* Be3Hg5S6Se2 [P3m1]: MACE-MPA-0 (machine-learned potential) ΔE$_{f}$ -0.32 eV/atom
* Pt2Se3Te [P3m1], at 2 GPa: rVV10 average volume per atom 22.0 Å³/atom
* tetragonal CuLiMgS$_{4}$Sn [I-4, #82]: PBEsol calculated band gap 0.98 eV
* B3N2P [I-4m2], -0.8% uniaxial strain along [110]: GFN1-xTB (tight binding) elastic strain energy 0.684 meV atom⁻¹, uniaxial stress (+ tensile, − compressive) -3.513 GPa
* hexagonal AsBe$_{2}$Na$_{2}$Sb [P-6m2, #187], 1/1 superlattice: MS0 average volume per atom 20.8 Å³/atom
* tetragonal Zr-In-Ga compound ZrIn$_{2}$Ga [I4/mmm, #139]: HSE06 calculated band gap 0.00 eV
* tetragonal calcium copper gold nitride (Ca$_{2}$CuAuN) [P4/mmm, #123]: PBEsol average volume per atom 17.9 Å³/atom
* orthorhombic Ru-Ga compound RuGa$_{2}$ [Fddd, #70], under 4.5 GPa: HSE06 softest optical mode frequency at q = 0 (negative if unstable) 83.18 cm⁻¹
* trigonal C$_{5}$Nb$_{2}$Si$_{3}$ [P3m1, #156]: PBEsol softest optical mode frequency at q = 0 (negative if unstable) 58.97 cm⁻¹
* tetragonal Pt (platinum) [I4/mmm, #139]: r2SCAN unit-cell edge length a 3.377 Å, c 2.713 Å, calculated density 20.94 g/cm³, mean nearest-neighbour distance 2.713 Å; vs expt.: Pt (fc cubic, Fm-3m): density 21.5 g/cm³ (293 K)
* cubic V-Pt-Ga compound VPtGa [F-43m, #216]: TASK calculated band gap 0.53 eV
* ZnCd3Hg2Se4Te2 [Cm]: Stillinger-Weber (force field) v$_{t}$ (polycrystal) 1.842 km/s, θ$_{D}$ from the mean sound velocity 200.3 K
* trigonal barium magnesium nitride (BaMg$_{2}$N$_{2}$) [P-3m1, #164], under 3 GPa: PBEsol softest optical mode frequency at q = 0 (negative if unstable) 84.21 cm⁻¹, Tr(κ$_{L}$)/3 at 300 K 6.582 W m-1 K-1, lattice contribution to the thermal conductivity normal to the c axis at 300 K 7.809 W m-1 K-1, c-axis lattice thermal conductivity at 300 K 4.128 W m-1 K-1, κ$_{l}$,avg (300 K, no isotope scattering) 6.675 W m-1 K-1
* orthorhombic zirconium titanium vanadium oxide (Zr$_{2}$Ti$_{3}$VO$_{2}$) [Imm2, #44], uniaxial strain ∥ [010]: -1.2%: HSE12s average volume per atom 14.0 Å³/atom
* wurtzite cadmium(II) selenide, uniaxial strain ∥ [11-20]: -0.75%: r2SCAN (remark: doubtful) static dielectric constant 9.8; vs expt.: unstrained CdSe (P63mc): static permittivity 10.2 (300 K, for longitudinal acoustic mode)
* orthorhombic Nb-Cu-Ni compound NbCuNi$_{6}$ [Cmmm, #65], under 8 GPa: r2SCAN average volume per atom 11.0 Å³/atom